Simulation summary

compound & space group & case & theory & remark & result \\
\hline
tetragonal Ru2Al3 & I4/mmm & vacancy-mediated gallium diffusion, replacing aluminum, with an aluminum-site vacancy as its partner & r²SCAN & not checked against measurements; an upper bound; activation energies built on it missed their lab check & migration barrier within the (001) plane 0.97 eV; E_m (3D), upper bound 3.51 eV; maximum saddle-point energy of the dopant-moving jumps, with the lowest dopant–vacancy pair as zero 0.70 eV \\
W & Pm-3n & Na migration by the vacancy mechanism, on W's site, paired with a vacancy of W & r²SCAN & not checked against measurements & E_m along [010] 3.51 eV; E_m (3D), upper bound 3.75 eV; maximum saddle-point energy of the dopant-moving jumps, with the lowest dopant–vacancy pair as zero 2.80 eV; solute–vacancy binding energy (positive = attractive) 1.09 eV \\
hexagonal V2AlC & P63/mmc & vacancy-mediated niobium diffusion, replacing aluminum, with an aluminum-site vacancy as its partner & r²SCAN & not checked against measurements; activation energies built on it missed their lab check & migration barrier within the (001) plane 1.21 eV; maximum saddle-point energy of the dopant-moving jumps, with the lowest dopant–vacancy pair as zero 1.21 eV \\
hexagonal Ti3SiC2 & P63/mmc & vacancy-mediated manganese diffusion, replacing silicon, with a silicon-site vacancy as its partner & optB86b-vdW on r²SCAN geometries & not checked against measurements; activation energies built on it missed their lab check & migration barrier within the (001) plane 0.79 eV; maximum saddle-point energy of the dopant-moving jumps, with the lowest dopant–vacancy pair as zero 0.55 eV \\